With r2SCAN meta-GGA, we obtain for Nb₃Au₂(101) surface (No. 139) (terminated by half a plane of Nb, with Au, Nb and Nb beneath) an outward shift δz of outer Nb atoms with respect to mid-slab of -0.26 Å.
Calculations on a chromium dopant on a zinc site in beta-NaFeO2-type ZnGeN₂ with HSE06 hybrid DFT yield a (2+/+) thermodynamic transition level above the valence band edge of 0.86 eV, a (2+/+) thermodynamic transition level below the conduction band edge of 2.39 eV, a (+/0) thermodynamic transition level above the valence band edge of 2.10 eV and a (+/0) thermodynamic transition level below the conduction band edge of 1.15 eV.
Calculations on a nickel dopant on a zinc site in ordered Cd₀.₅Zn₀.₅Se (No. 122) with r2SCAN+rVV10 with HSE06 band edges yield a zero-phonon line (ZPL) for electron capture at q = +1 of 1.61 eV, a relaxation energy for electron capture in charge state +1 of 0.23 eV, an average phonon energy for electron capture in charge state +1 of 20 meV, a lower-bound estimate of the Huang–Rhys parameter S for electron trapping in charge state +1 of 11.4, a configuration-coordinate crossing-point barrier for electron capture by the +1 charge state of 2.08 eV and a peak emission energy Eem for electron capture at charge +1 (if radiative) of 1.38 eV.
With r2SCAN with HSE06 band edges, we obtain for hydrogen in an interstitial position in scheelite-type LuVO₄ (No. 88) a (+/0) thermodynamic transition level above the valence band edge of 2.94 eV and a (+/0) thermodynamic transition level below the conduction band edge of 1.23 eV.
Calculations on B on Ga's site next to B on Ga's site in wurtzite GaN (P63mc) with HSE06 hybrid DFT yield a net spin moment at charge +1 of 1 μ_B and a net spin moment at charge 0 of 0 μ_B.
With HSE06 hybrid DFT, we obtain for an aluminum dopant on a silicon site in chalcopyrite-type BeSiP₂ a (0/−) thermodynamic transition level above the valence band edge of 0.09 eV and a (0/−) thermodynamic transition level below the conduction band edge of 1.78 eV.
Calculations on the (10-12) surface of Ca6GaN5 (P63/mcm) (ending in Ca over N, Ca and CaN) with r2SCAN meta-GGA yield an outward shift δz of outer Ca atoms with respect to mid-slab of -0.07 Å.
Calculations on KHg2-type SrAl₂(011) surface (Sr-terminated, with Al beneath) with r2SCAN meta-GGA yield an outward shift δz of outer Sr atoms with respect to mid-slab of 0.10 Å.
With HSE06 hybrid DFT, we obtain for a fluorine dopant on an oxygen site complexed with hydrogen in an interstitial position in rutile GeO₂ (No. 136) a net spin moment at charge +2 of 0 μ_B.
Calculations on the (11-20) surface of HfRhGa (P-62m) (ending in Ga over 2 Hf) with r2SCAN meta-GGA yield an E_vac − EF of 4.16 eV.
Calculations on the (001) surface of BaSrCa2S4 (Imma) (ending in BaCaS2 over S, from the bulk band edges) with HSE06 hybrid DFT yield an ionization energy of 4.86 eV.
Calculations on P in dilute solid solution in L12 Cu₃Al with r2SCAN meta-GGA (remark: it replaces Al) yield a dissolution energy at saturation of 1.28 eV and a volume change ΔV of -1.3 Å³ per solute atom.
With r2SCAN meta-GGA, we obtain for HfRh₄Zn₃(001) surface (No. 123) (terminated by 2 Zn, with 2 Rh beneath) an E_vac − EF of 3.66 eV.
Calculations on S in dilute solid solution in B2 NiAl with r2SCAN meta-GGA (remark: it replaces Al) yield a dissolution energy at saturation of 2.83 eV and a volume change ΔV of 0.9 Å³ per solute atom.
Calculations on Ca₂SeBr₂ (No. 164) with r2SCAN+rVV10 yield a computed min. direct gap of 4.24 eV.
With r2SCAN meta-GGA, we obtain for Hf₆CN₂(10-10) surface (No. 162) (Hf₂N-terminated, with Hf₂C beneath) an outward shift δz of outer N atoms with respect to mid-slab of -0.22 Å and an outward shift δz of outer Hf atoms with respect to mid-slab of -0.05 Å.